Task: estimate the DFT (r2SCAN) result for a Ga atom (bonded to 5 O; to 4 O without the defect; 3.91 Å from the defect) at an O vacancy (charge 0; the missing O was bonded to 3 Ga; nearest metals Ga at 1.7 Å, Ga at 1.9 Å, Ga at 3.1 Å, Ga at 3.2 Å and Ga at 3.7 Å) in am-Ga2O3 (remark: such values missed their lab check; a learned potential made the glass; includes a lasting rearrangement of the glass).
Answer: quadrupole coupling C_Q of ⁷¹Ga 13.1 MHz and field-gradient asymmetry η 0.25

Task: estimate the HSE06 on r2SCAN geometries result for a Ga atom (bonded to 4 O at 1.83 to 1.96 Å) in InGaZnO4 (amorphous, low density, 5.53 g/cm³) (defect-free, melt-quenched sample 8) (remark: such values missed their lab check; a learned potential made the glass).
Answer: quadrupole coupling C_Q of ⁷¹Ga 23.3 MHz

Q: What does HSE06 on r2SCAN geometries give for a Ga atom (bonded to 4 O; 3.52 Å from the defect) at an O vacancy holding one H (charge -1; as H on metal; the missing O was bonded to 2 In and 1 Ga; nearest metals In at 1.4 Å, In at 1.8 Å, Ga at 2.3 Å, Zn at 3.4 Å and Zn at 3.4 Å) in a-InGaZnO (In:Ga:Zn = 1:3:2) (remark: such values missed their lab check; a learned potential made the glass; metals trap two of the electrons, and in HSE06 such forms are almost never as stable as charge +1)?
A: The quadrupole coupling C_Q of ⁷¹Ga is 8.6 MHz.

Task: estimate the HSE06 on r2SCAN geometries result for a Ga atom (with a share of the trapped electrons; neighbours O at 1.89, 1.90 and 1.96 Å; nearest metal Zn at 2.52 Å; 1.57 Å from the defect) at an O vacancy (charge 0; the missing O was bonded to 1 Ga and 2 Zn; nearest metals Ga at 1.6 Å, Zn at 1.7 Å, Zn at 2.4 Å, Zn at 2.8 Å and Zn at 2.8 Å) in amorphous GaZnO_x (Ga/Zn = 1/5) (remark: such values missed their lab check; a learned potential made the glass).
Answer: quadrupole coupling C_Q of ⁷¹Ga -19.2 MHz and field-gradient asymmetry η 0.41

Task: estimate the DFT (r2SCAN) result for a Ga atom (bonded to 5 O; 3.14 Å from the defect) at interstitial H (charge -1; as H on metal; nearest metals Zn at 1.6 Å, Zn at 1.7 Å, Ga at 3.1 Å, In at 3.3 Å and In at 3.3 Å) in amorphous In-Ga-Zn oxide (In:Ga:Zn = 3:1:2) (remark: such values missed their lab check; a learned potential made the glass; usually not the lowest form at this charge).
Answer: quadrupole coupling C_Q of ⁷¹Ga -22.7 MHz and field-gradient asymmetry η 0.89

Task: estimate the DFT (r2SCAN) result for a Ga atom (neighbours O at 1.84, 1.87, 2.02 and 2.08 Å; H at 1.60 Å; nearest metal Ga at 3.08 Å; 1.6 Å from the defect) at interstitial H (charge -1; as H on metal; nearest metals Ga at 1.6 Å, Ga at 2.4 Å, Ga at 2.7 Å, Ga at 2.8 Å and Zn at 3.4 Å) in a-InGaZnO (In:Ga:Zn = 1:2:1) (remark: such values missed their lab check; a learned potential made the glass; usually not the lowest form at this charge; the sign means little, as η is near 1).
Answer: quadrupole coupling C_Q of ⁷¹Ga 19.7 MHz and field-gradient asymmetry η 0.95

Task: estimate the LAK on r2SCAN geometries result for a Ga atom (bonded to 4 O at 1.81 to 1.87 Å) in amorphous Ga-Zn oxide (Ga:Zn = 5:1) (defect-free, quenched sample 1) (remark: such values missed their lab check; a learned potential made the glass; the sign means little, as η is near 1).
Answer: quadrupole coupling C_Q of ⁷¹Ga -11.0 MHz